{"compound": "CH3CH(CH)OH(ads) → CH3CH(C)OH(ads) + H(ads) on the Co(0001) surface", "method": "harmonic transition-state theory on rev-vdW-DF2", "remark": "this method missed its lab check on barriers", "log₁₀ of the forward rate constant kf (s⁻¹) at 200 °C": 11.9, "log₁₀ of the forward rate constant kf (s⁻¹) at 300 °C": 12.2, "log₁₀ of the forward rate constant kf (s⁻¹) at 400 °C": 12.4, "log₁₀(k_−1/s⁻¹), reverse step, per site with θ = 1 for each reacting adsorbate, T = 300 °C": 7.8}